Simulation summary

Within LAK on r2SCAN geometries, InGaZnO4 (R3m) with W on 6.25% of the Ga sites (7.7×10²⁰ cm⁻³) (crystal with Ga and Zn in separate layers, periodic array of neutral dopants, at the undoped r2SCAN lattice, site symmetry 3m, no spin-orbit coupling) (remark: not checked against measurements; another form is close in energy, and other methods may prefer it; one dopant per cell can't show mixed charge states) is found to have a ratio of free-electron concentration to dopant concentration of 1.

In₂O₃ (Ia-3) doped with antimony to 4.8×10²⁰ cm⁻³ (1.56% of the indium sites) (ordered neutral dopants, site CN = 6 (O neighbors), undoped-host lattice (r2SCAN), w/o SOC) was studied in r2SCAN (remark: not checked against measurements), where its ratio of free-electron concentration to dopant concentration equals 2.

Within LAK on r2SCAN geometries, MgZnO₂ (Pmc2₁) with 1.56% F on the O site, 6.6×10²⁰ F atoms/cm³ (ordered alloy, periodic array of neutral dopants, site beside 2 Mg and 2 Zn, at the undoped r2SCAN lattice, site symmetry m, no spin-orbit coupling) (remark: not checked against measurements; another form is close in energy, and other methods may prefer it) is found to have a ratio of free-electron concentration to dopant concentration of 1.

Within r2SCAN, I-doped CdTe (F-43m, 2.3×10²⁰ cm⁻³, 1.56% of Te sites substituted) (periodic dopant array, charge state q = 0, cell fixed to the undoped r2SCAN+rVV10 lattice, no SOC) (remark: not checked against measurements) is found to have a ratio of free-electron concentration to dopant concentration of 1.

silicon-doped α-Ga₂O₃ (R-3c), 6.25% Ga-site substitution, 2.6×10²¹ cm⁻³ (periodic charge-neutral doping, pristine r2SCAN lattice constants, SOC not included) was studied in r2SCAN (remark: not checked against measurements), where its ratio of free-electron concentration to dopant concentration equals 1.

Within LAK on r2SCAN+rVV10 geometries, 2H-MoSe2 (P63/mmc) with Br on 2.08% of the Se sites (6.7×10²⁰ cm⁻³) (bulk layered crystal, periodic array of neutral dopants, at the undoped r2SCAN+rVV10 lattice, no spin-orbit coupling) (remark: not checked against measurements; one dopant per cell can't show mixed charge states) is found to have a ratio of free-electron concentration to dopant concentration of 1.

Within r2SCAN, BAs (F-43m) with 6.25% of the B atoms replaced by Sn (2.3×10²¹ cm⁻³) (periodic charge-neutral doping, pristine r2SCAN lattice constants, SOC not included) (remark: not checked against measurements) is found to have a ratio of free-electron concentration to dopant concentration of 1.

2H-WSe2 (P63/mmc) with Cl on 6.25% of the Se sites (2.0×10²¹ cm⁻³) (bulk layered crystal, periodic array of neutral dopants, at the undoped r2SCAN+rVV10 lattice, no spin-orbit coupling) was studied in r2SCAN on r2SCAN+rVV10 geometries (remark: not checked against measurements), where its ratio of free-electron concentration to dopant concentration equals 1.

Ta-substituted R3m InGaZnO₄ (In-site fraction 4%, dopant density 4.9×10²⁰ cm⁻³) (ordered uncharged dopants in a crystal with separate gallium and zinc layers, r2SCAN-optimized lattice of the undoped material, spin-orbit effects ignored) was studied in TASK on r2SCAN geometries (remark: not checked against measurements), where its ratio of free-electron concentration to dopant concentration equals 2.

Within r2SCAN on r2SCAN+rVV10 geometries, 2H-stacked MoS₂ (P63/mmc) in which rhenium substitutes for 3.12% of the molybdenum atoms (impurity density 5.8×10²⁰ cm⁻³) (neutral dopants periodically arranged in the layered bulk, cell fixed to the undoped r2SCAN+rVV10 one, spin-orbit interaction omitted) (remark: not checked against measurements) is found to have a ratio of free-electron concentration to dopant concentration of 1.

tin-doped P6₃mc InN with 1.39% substitution on the indium sublattice (4.5×10²⁰ dopant atoms/cm³) (periodic charge-neutral doping, pristine r2SCAN lattice constants, SOC not included) was studied in LAK on r2SCAN geometries (remark: not checked against measurements), where its ratio of free-electron concentration to dopant concentration equals 1.

Within r2SCAN, In₂O₃ (Ia-3) doped with cerium to 9.5×10²⁰ cm⁻³ (3.12% of the indium sites) (periodic supercell, dopant charge state q = 0, site next to 6 O, undoped r2SCAN cell parameters, site point group 2, SOC not included) (remark: not checked against measurements; another form is close in energy, and other methods may prefer it; one dopant per cell can't show mixed charge states; dopant states pin the Fermi level, so the carrier count is an estimate) is found to have a ratio of free-electron concentration to dopant concentration of 0.45.

Within r2SCAN, MgZnO₂ (Pmc2₁) with 3.12% Zr on the Mg site, 6.6×10²⁰ Zr atoms/cm³ (neutral dopants arranged periodically in an ordered alloy, fixed undoped r2SCAN cell, without spin-orbit interaction) (remark: not checked against measurements) is found to have a ratio of free-electron concentration to dopant concentration of 2.

Within LAK on r2SCAN geometries, Sc-substituted R3m InGaZnO₄ (Zn-site fraction 6.25%, dopant density 7.7×10²⁰ cm⁻³) (ordered uncharged dopants in a crystal with separate gallium and zinc layers, r2SCAN-optimized lattice of the undoped material, spin-orbit effects ignored) (remark: not checked against measurements) is found to have a ratio of free-electron concentration to dopant concentration of 1.

Within HSE06 on r2SCAN+rVV10 geometries, HfS₂:Cl (space group P-3m1) with Cl substituting 5.56% of S, [Cl_S] = 1.7×10²¹ cm⁻³ (neutral dopants periodically arranged in the layered bulk, cell fixed to the undoped r2SCAN+rVV10 one, spin-orbit interaction omitted) (remark: not checked against measurements) is found to have a ratio of free-electron concentration to dopant concentration of 1 and a calculated band gap E_g of the undoped host of 1.851 eV.

AlP (F-43m) with Se on 1.56% of the P sites (3.8×10²⁰ cm⁻³) (periodic array of neutral dopants, at the undoped r2SCAN lattice, no spin-orbit coupling) was studied in LAK on r2SCAN geometries (remark: not checked against measurements), where its ratio of free-electron concentration to dopant concentration equals 1.

S-doped InSb (F-43m, 2.3×10²⁰ cm⁻³, 1.56% of Sb sites substituted) (periodic dopant array, charge state q = 0, cell fixed to the undoped r2SCAN+rVV10 lattice, no SOC) was studied in r2SCAN (remark: not checked against measurements), where its ratio of free-electron concentration to dopant concentration equals 1.

Within LAK on r2SCAN geometries, cubic BN (F-43m) doped with Ge on 1.56% of the B sites (1.3×10²¹ cm⁻³) (periodic charge-neutral doping, pristine r2SCAN lattice constants, SOC not included) (remark: not checked against measurements) is found to have a ratio of free-electron concentration to dopant concentration of 1.

Within LAK on r2SCAN geometries, rutile GeO₂ (P42/mnm) with Sb/(Sb+Ge) = 6.25% (2.2×10²¹ cm⁻³) (periodic charge-neutral doping, pristine r2SCAN lattice constants, SOC not included) (remark: not checked against measurements) is found to have a ratio of free-electron concentration to dopant concentration of 1.

Within TASK on r2SCAN geometries, InGaZnO₄ (space group R3m) doped with 1.4×10²¹ cm⁻³ Ce on 11.1% of the Zn sites (ordered uncharged dopants in a crystal with separate gallium and zinc layers, r2SCAN-optimized lattice of the undoped material, spin-orbit effects ignored) (remark: not checked against measurements; one dopant per cell can't show mixed charge states) is found to have a ratio of free-electron concentration to dopant concentration of 1.

Within r2SCAN on r2SCAN+rVV10 geometries, 2H-WSe₂ (space group P63/mmc) doped with 2.0×10²¹ cm⁻³ bromine occupying 6.25% of the selenium sites (neutral dopants periodically arranged in the layered bulk, cell fixed to the undoped r2SCAN+rVV10 one, spin-orbit interaction omitted) (remark: not checked against measurements) is found to have a ratio of free-electron concentration to dopant concentration of 1.

Within TASK on r2SCAN geometries, cubic SrTiO₃ (Pm-3m) doped with W on 6.25% of the Ti sites (1.0×10²¹ cm⁻³) (periodic charge-neutral doping, pristine r2SCAN lattice constants, SOC not included) (remark: not checked against measurements) is found to have a ratio of free-electron concentration to dopant concentration of 2.

MgZnO₂ (Pmc2₁) with 6.25% Mo substitution for Mg (1.3×10²¹ cm⁻³) (ordered alloy, periodic array of neutral dopants, at the undoped r2SCAN lattice, site symmetry 1, no spin-orbit coupling) was studied in LAK on r2SCAN geometries (remark: not checked against measurements; another form is close in energy, and other methods may prefer it; one dopant per cell can't show mixed charge states), where its ratio of free-electron concentration to dopant concentration equals 1.

Within TASK on r2SCAN geometries, 3C-SiC (F-43m) containing 1.5×10²¹ cm⁻³ of substitutional Se_Si (3.12% of the Si sublattice) (ordered doping, neutral -43m-symmetry centers, lattice parameters constrained to undoped r2SCAN values, excluding spin-orbit coupling) (remark: not checked against measurements; another form is close in energy, and other methods may prefer it) is found to have a ratio of free-electron concentration to dopant concentration of 2.

InAlP2 (P-4m2) with Te on 1.56% of the P sites (3.4×10²⁰ cm⁻³) (ordered alloy, periodic array of neutral dopants, at the undoped r2SCAN lattice, no spin-orbit coupling) was studied in TASK on r2SCAN geometries (remark: not checked against measurements), where its ratio of free-electron concentration to dopant concentration equals 1.

Within LAK on r2SCAN geometries, Al-doped ZnTe (F-43m, 5.6×10²⁰ cm⁻³, 3.12% of Zn sites substituted) (periodic dopant array, charge state q = 0, cell fixed to the undoped r2SCAN+rVV10 lattice, no SOC) (remark: not checked against measurements) is found to have a ratio of free-electron concentration to dopant concentration of 1.

Within HSE06 on r2SCAN geometries, Zn₂SnO₄ (P₄₁₂₂) with 12.5% of the Zn sites occupied by In (3.1×10²¹ cm⁻³) (periodic supercell, dopant charge state q = 0, site next to 4 O, undoped r2SCAN cell parameters, site point group 2, SOC not included) (remark: not checked against measurements; another form is close in energy, and other methods may prefer it) is found to have a ratio of free-electron concentration to dopant concentration of 1.

Within LAK on r2SCAN geometries, cubic BN (F-43m) doped with S on 1.56% of the N sites (1.3×10²¹ cm⁻³) (periodic charge-neutral doping, pristine r2SCAN lattice constants, SOC not included) (remark: not checked against measurements) is found to have a ratio of free-electron concentration to dopant concentration of 1.

SnO₂ (tetragonal, P42/mnm) with 3.12% I occupancy of the O site (1.7×10²¹ cm⁻³) (periodic charge-neutral dopants, lattice of the undoped crystal from r2SCAN, site point group m, no spin-orbit coupling) was studied in HSE06 on r2SCAN geometries (remark: not checked against measurements; the host is distorted throughout the cell; another form is close in energy, and other methods may prefer it), where its ratio of free-electron concentration to dopant concentration equals 1.

Within r2SCAN, BP (F-43m) with 6.25% of the B atoms replaced by Ge (2.7×10²¹ cm⁻³) (periodic charge-neutral doping, pristine r2SCAN lattice constants, SOC not included) (remark: not checked against measurements) is found to have a ratio of free-electron concentration to dopant concentration of 1.

Within TASK on r2SCAN geometries, Al-doped wurtzite CdS (P6₃mc) with 6.25% of the Cd sites replaced by Al (1.2×10²¹ cm⁻³) (periodic dopant array, charge state q = 0, cell fixed to the undoped r2SCAN+rVV10 lattice, no SOC) (remark: not checked against measurements) is found to have a ratio of free-electron concentration to dopant concentration of 1.